Simulation summary

DFT (r2SCAN) predicts that In1 Pt2 Ti2 [P4/mbm] has an E_form of -0.86 eV/atom.